crystal	space group	case	method	remark	result
LiLa2CuO2Se2	P-4m2	-	PBEsol+D3(BJ)	-	elastic stiffness constant C<sub>13</sub> 60.65 GPa; elastic stiffness constant C<sub>33</sub> 100.8 GPa; elastic stiffness constant C<sub>44</sub> 57.25 GPa; Voigt-Reuss-Hill Poisson ratio ν<sub>VRH</sub> 0.252; v<sub>L</sub> (polycrystal) 4.899 km s⁻¹; v<sub>t</sub> (polycrystal) 2.821 km s⁻¹
cubic GaSc<sub>3</sub>O	No. 221	-	LDA	-	electronic density of states near the Fermi level (within about 0.2 eV) 0.600 states/eV per atom
Y2AlN3	P-3m1	on the lattice of Sc2AlN3	PBEsol	-	electronic density of states near the Fermi level (within about 0.2 eV) 0.021 states/eV per atom; G<sub>H</sub> 179.8 GPa; VRH Young's modulus 464.4 GPa; elastic stiffness constant C<sub>11</sub> 567.5 GPa; elastic stiffness constant C<sub>12</sub> 250.7 GPa; elastic stiffness constant C<sub>13</sub> 279.7 GPa
orthorhombic Ga<sub>3</sub>ZrHf<sub>2</sub>	No. 65	+2.25% biaxial strain in the (001) plane, other dimensions held	PBEsol	-	lowest optical phonon frequency at Γ (imaginary shown as negative) 100.9 cm^-1
monoclinic cesium nitrite (CsNO<sub>2</sub>)	No. 5	-	PBEsol	-	v<sub>t</sub> (polycrystal) 1.053 km s⁻¹; θ<sub>D</sub> from elastic constants 122.3 K
tetragonal Cu<sub>2</sub>NiTa	No. 123	on the lattice of TaNiAl2	r2SCAN	-	electronic density of states near the Fermi level (within about 0.2 eV) 0.728 states/eV per atom; average band velocity magnitude at E<sub>F</sub> 3.683 10⁵ m/s; orientationally averaged unscreened plasma frequency 5.184 eV; intraband plasma frequency ω<sub>p</sub> (E ∥ ab) 5.521 eV; ω<sub>p</sub> ∥ c 4.436 eV; directionally averaged resistivity–mean free path product 8.865 10⁻¹⁶ Ω m²
tetragonal TaZrLuO<sub>6</sub>	No. 102	-	EV93	-	hole conductivity effective mass (directional harmonic mean) 2.980 mₑ
cubic ZnRa<sub>2</sub>SO<sub>6</sub>	No. 225	-	HSE06	doubtful	theoretical band gap E<sub>g</sub> 1.17 eV
tetragonal Cd<sub>4</sub>MgO<sub>5</sub>	No. 82	-2.25% uniaxial strain along [001], other dimensions held	HSE06	without LO-TO splitting	ω<sub>max</sub>(Γ) 530 cm^-1
Rb2LuInI6	Fm-3m	-	PBEsol	-	m<sub>e</sub>* 0.31 mₑ
Ta2TiMoSi4	Pmm2	-	PBEsol	-	lowest optical phonon frequency at Γ (imaginary shown as negative) 62.99 cm^-1
CrB-type nickel monoboride	-	+2.25% shear strain between [100] and [010]	r2SCAN	-	electronic density of states near the Fermi level (within about 0.2 eV) 0.269 states/eV per atom; average band velocity magnitude at E<sub>F</sub> 4.817 10⁵ m/s; strain energy per atom 1.715 meV/atom; stress in shear 3.093 GPa
LaYO3	P63/mmc	-	HSE06	-	theoretical direct band gap 5.086 eV
trigonal CuAu<sub>2</sub>Pt<sub>3</sub>	No. 164	-1.5% uniaxial strain along [1-100]	HSE06	without LO-TO splitting	ω<sub>max</sub>(Γ) 231 cm^-1
trigonal TiHf<sub>3</sub>P<sub>4</sub>	No. 156	-	SevenNet-l3i5 (machine-learned potential)	-	lowest optical phonon frequency at Γ (imaginary shown as negative) 70.77 cm^-1
Zr2PSeS	P2/m	-	optPBE-vdW	-	formation energy -1.50 eV atom⁻¹